Formula; Case; Functional; Remark; Result
decomposition of adsorbed Mo(NH₂)Br₂ to adsorbed MoBr₂ and NH₂ over the Mo/N-terminated (001) surface of β-Mo₂N; -; RPBE//rev-vdW-DF2; -; energy barrier for the surface reaction from the adsorbed initial state 0.38 eV
amorphous WO₃ with an OH density of 4.1 nm⁻², as a model of native W oxide; "reaction [C4H9S]* + MoO2Cl2 → Cl* + [C4H9S]MoO2Cl at a full inhibitor layer of butanethiol (bound by BuSH + OH* → C4H9S* + H2O; 4.1 per nm²), 1.46 nm² of surface per supercell"; HSE06-D3(BJ)//r2SCAN+rVV10; "not checked against measurements; one patch of a glass that a learned potential made"; energy change of reaction from isolated reactants to adsorbed products -0.67 eV